First-principles data

Formula & Space group & Case & Functional & Remark & Result & experiment \\
\hline
AlIn$_3$Sc$_2$N$_6$ & #156 & - & PET-MAD-S 1.6 (machine-learned potential) & - & ΔH$_f$ -0.89 eV per atom & - \\
ordered Hf$_{0.2}$Zr$_{0.4}$Ti$_{0.4}$N & #166 & - & GGA-PBE & - & N(E) within ~0.4 eV of E$_F$ 0.355 states/eV per atom & - \\
Co$_2$AlBe & #225 & - & WC & doubtful & N(E) within ~0.4 eV of E$_F$ 0.549 states/eV per atom & - \\
ordered Sr$_{0.5}$Ca$_{0.5}$HfO$_2$F$_2$ & #6 & - & SevenNet-l3i5 (machine-learned potential) & - & polycrystalline shear wave velocity 2.783 km/s; Debye temperature (elastic) 394.0 K & - \\
CdO & F-43m & (110) surface, 7.2 Å film & HSE06+D3(BJ) & - & theoretical minimum direct band gap 1.741 eV & bulk CdO (rock salt, Fm-3m): smallest direct gap 2.3 eV \\
TiSiO$_4$ (100) surface & #65 & thickness t = 9.4 Å & GGA-PBE & - & ionization energy 7.45 eV & - \\
SnGeSe2 & P21/m & - & HSE06@PBE & - & theoretical minimum direct band gap 1.237 eV & - \\
Cd$_2$CaAs$_2$ & #164 & neutral Ca monovacancy, 30-site supercell & DFT-LDA & - & theoretical ε(lowest unoccupied) − ε(highest occupied) 0.000 eV & - \\
Janus SnSSe & - & - & HSE & - & theoretical minimum direct band gap 2.076 eV & - \\
PbBrI & #160 & 2D slab, 2-layer & r²SCAN & doubtful & CBM depth below vacuum 4.13 eV & - \\
GeSi$_3$C$_3$Sn & #8 & P-on-Si substitution (next to 4 C), dopant: P, 16.7% & GGA-PBEsol & - & cell parameter a 12.60 angstrom; unit-cell parameter b 3.416 angstrom; unit-cell edge length c 6.007 angstrom; ⟨d⟩ from the doped site to its 4 NNs 2.172 angstrom; ΔV/V (per-atom volumes) 1.571 % & - \\
ordered Cd$_{0.5}$Zn$_{0.5}$Al$_{0.5}$Ga$_{1.5}$O$_4$ & #160 & - & DFT-LDA & - & electron effective mass 0.25 m₀ & - \\
pseudobrookite-type Ti$_2$MgO$_5$ (001) surface & - & thickness t = 5.1 Å & PET-OMat-S+D3(BJ) (machine-learned potential) & - & specific surface energy 1.46 J/m² & - \\
P & #64 & Se on a lattice site, 1 out of 24 & PBEsol+D3(BJ) & - & N(E) within ~0.4 eV of E$_F$ 0.186 states/eV per atom & - \\
LuFeNiB2C & I-4m2 & - & PET-OMat-S (machine-learned potential) & - & mean atomic volume 10.7 Å^3/atom & - \\
NbWTe4 & - & sheet, under +3% of biaxial strain in its plane & GGA-PBEsol & - & WF 5.08 eV & - \\
B19 IrW (001) surface & - & thickness t = 4.9 Å & r²SCAN & doubtful: it includes the strain energy of another functional's geometry & specific surface energy 2.60 J/m² & - \\
ordered ZrSn$_{0.5}$Ge$_{0.5}$O$_4$ & #121 & - & revPBE & doubtful: the cell and its end members may not have kept one structure & energy relative to the composition-weighted average of Zr$_3$GeO$_8$ and Sn$_3$GeO$_8$ in their I$\bar{4}$2m forms 12.15 meV per atom & - \\
ordered AlP$_{0.6}$As$_{0.4}$ & #160 & - & GGA-PBEsol & - & cell parameter a 3.927 angstrom; unit-cell edge length c 48.10 angstrom; density 2.928 g/cm3; mean distance to the closest neighbouring atom 2.390 angstrom; minimum nearest-neighbour distance 2.370 angstrom & - \\
FeCl2 & R-3m & sheet, 1 layer & rev-vdW-DF2 & - & cleavage energy E$_{cl}$ 0.24 J/m² & - \\
LiAsSe$_2$ (110) surface & #12 & thickness t = 16.2 Å & GGA-PBE & - & CBM depth below vacuum 4.72 eV & - \\
Pd3Pb & Pm-3m & - & DFT-LDA & - & cell parameter a 4.005 angstrom; density 13.60 g/cm3; mean distance to the closest neighbouring atom 2.832 angstrom; average bond length from Pb to its 12 closest atoms 2.832 angstrom & a = 4.035 Å (L1_2), density 13.32 g/cm³ (synthetic) \\
PbSi5C6 & P31m & (10-10) surface, 14.4 Å film & GGA-PBEsol & - & theoretical minimum direct band gap 1.957 eV & - \\
YB$_4$ (100) surface & #127 & thickness t = 10.5 Å & r²SCAN & - & WF 3.78 eV & YB4 (phase not stated): work function 3.45 eV (1890 K, effective work function, approximate, thermionic emission) \\
Mo$_5$W$_2$ (001) surface & #12 & thickness t = 5.2 Å & r²SCAN & - & N(E) within ~0.2 eV of E$_F$ 1.088 states/eV per atom & - \\
Hf2ZrCN2 & P-3m1 & (10-10) surface, 5.6 Å film & r²SCAN & - & WF 3.92 eV & - \\
InScLi$_2$O$_4$ (100) surface & #119 & thickness t = 6.4 Å & GGA-PBEsol & - & CBM depth below vacuum 2.72 eV & - \\
ordered Ga$_{0.8}$Al$_{0.2}$As (100) surface & #44 & thickness t = 4.0 Å & HSE06@PBE & - & ionization energy 5.70 eV & - \\
Al$_3$CuPt & #156 & Pd-on-Pt substitution, +2% biaxial strain in the (0001) plane, 1/9 doping & PET-OMat-S (machine-learned potential) & - & substitutional energy 0.58 eV & - \\
ordered W$_{0.75}$Mo$_{0.25}$Se$_2$ & #187 & neutral antisite Se on the W sublattice (site 1 of 2), 36 atoms per supercell, pure elements as reference & PET-OMat-S+D3(BJ) (machine-learned potential) & - & formation energy 4.23 eV & - \\
Al$_3$PAs$_2$ & #156 & - & HSEsol & - & theoretical E$_{gap}$ 1.99 eV & - \\
MoGeO4 & Cmmm & (010) surface, 13.4 Å film & GGA-PBE & not the ground state & mean distance to the closest neighbouring atom 1.912 angstrom; extent of the slab's atomic coordinates along the surface normal 12.87 angstrom; minimum nearest-neighbour distance 1.811 angstrom & - \\